Simulation summary

Al(acetylacetonate)(CH₃)/CoAl(110) (Al/Co-terminated), acac: acetylacetonate by rev-vdW-DF2 (remark: the program warned about an electronic state) => net Bader charge of the adsorbate -0.77 e, ΔΦ_ads at an area of 0.91 nm² per adsorbate -0.60 eV, harmonic ν_max of the adsorbate 3022 cm^-1
Zn(Me-amd) adsorbed on Ni(111), Me-amd: N,N'-dimethylacetamidinate by rev-vdW-DF2 (remark: some starts fell apart, so it may be short-lived) => net Bader charge of the adsorbate 0.10 e, ΔΦ_ads at an area of 0.85 nm² per adsorbate -1.61 eV, harmonic ν_max of the adsorbate 3067 cm^-1
adsorbed Rh(PF₃)₄ on Rh(111) by rev-vdW-DF2 (remark: some starts fell apart, so it may be short-lived) => net Bader charge of the adsorbate -0.41 e, ΔΦ_ads at an area of 1.57 nm² per adsorbate 0.44 eV, harmonic ν_max of the adsorbate 851 cm^-1
SiH₃ adsorbed on Cl-terminated Si(100)-(2×1) with one Cl per dimer atom, 0.85 intact molecules per nm² by r2SCAN+rVV10 (remark: a self-trapped state could be lower; the gap nearly closes, so it's sensitive to the cell and method; at best metastable, as a reacted form is lower in r2SCAN+rVV10) => net Bader charge of the adsorbate 0.77 e, vacuum-level change caused by the adsorbate -0.80 eV, magnitude of the net Hirshfeld spin moment on the adsorbate 0.00 Bohr magnetons
SiHCl₃ on θ = 0.5 ML O (threefold hollows, 2×1) on Mo(110), 0.89 intact molecules per nm² by r2SCAN+rVV10 (remark: at best metastable, as a reacted form is lower in r2SCAN+rVV10) => net Bader charge of the adsorbate 0.01 e, adsorbate-induced work-function shift, Δφ -0.35 eV
fluorine adatom on carbon-precovered ruthenium (0001) (3.9 × 10¹⁴ C atoms/cm²), cell cross-section 1.02 nm^2 by rev-vdW-DF2 (remark: the search may have missed a lower arrangement of the layer) => net Bader charge of the adsorbate -0.62 e, ΔWF on adsorption 0.13 eV, harmonic ν_max of the adsorbate 364 cm^-1
adsorbed COOH on Ir(211) by rev-vdW-DF2 => net Bader charge of the adsorbate -0.33 e, ΔΦ_ads at an area of 1.09 nm² per adsorbate -0.45 eV, harmonic ν_max of the adsorbate 3502 cm^-1
HCOOH adsorbed on AlN(0001), with NH2 on three in four of the top Al atoms and NH3 on the rest, coverage 1.00 per nm², intact by r2SCAN+rVV10 (remark: the slab has an unscreened polarization field; at best metastable, as a reacted form is lower in r2SCAN+rVV10) => net Bader charge of the adsorbate -0.10 e, vacuum-level change caused by the adsorbate 0.34 eV
BCl₃/a-HfO₂ with 6.7 surface OH groups per nm², 0.84 intact molecules per nm² by r2SCAN+rVV10 (remark: one small patch, and a learned potential made the glass; a bond of the surface opens) => net Bader charge of the adsorbate 0.01 e, vacuum-level change caused by the adsorbate 0.66 eV
Si(nPr)Cl3 adsorbed on bare Cu(111), coverage 1.14 per nm², intact by r2SCAN+rVV10 (remark: at best metastable, as a reacted form is lower in r2SCAN+rVV10) => net Bader charge of the adsorbate -0.06 e, adsorbate-induced work-function shift, Δφ -0.51 eV
adsorbed CH₃CH(CH₃)NCHCHNC(CH)CH₃ on Al/Ni-terminated NiAl(110) by rev-vdW-DF2 => net Bader charge of the adsorbate -1.96 e, ΔΦ_ads at an area of 1.64 nm² per adsorbate -0.75 eV, harmonic ν_max of the adsorbate 3035 cm^-1
AlMeCl2 adsorbed on hydroxylated monoclinic ZrO2(-111), with 4.5 bridging OH per nm², 0.75 intact molecules per nm² by r2SCAN+rVV10 (remark: a bond of the surface opens) => net Bader charge of the adsorbate 0.12 e, vacuum-level change caused by the adsorbate 0.63 eV